DFT results

We ran r²SCAN on trigonal Fe3RuRh2 (No. 164) and found that its magnetic moment is 2.28 μ_B/atom.
When Cs2NiAs2 (Immm) is calculated with r²SCAN, the mass density is 4.89 g/cm3, the energy relative to competing phases is 67 meV atom⁻¹, the E_coh is 2.83 eV/atom and the DOS at EF is 0.28 per eV per atom.
We ran r²SCAN on monoclinic wolframite-type copper tungstate (No. 13) and found that its mass density is 7.94 g/cm3, its energy relative to competing phases is 13 meV atom⁻¹ and its E_coh is 5.65 eV/atom. Experiment gives CuWO4 (P-1) a density of 7.5 g/cm³ (298 K).
When hexagonal Li4Be3Ge2O9 (No. 185) is calculated with r2SCANh, the calculated direct gap Eg^dir is 7.19 eV, the mass density is 4.08 g/cm3 and the energy relative to competing phases is 69 meV atom⁻¹.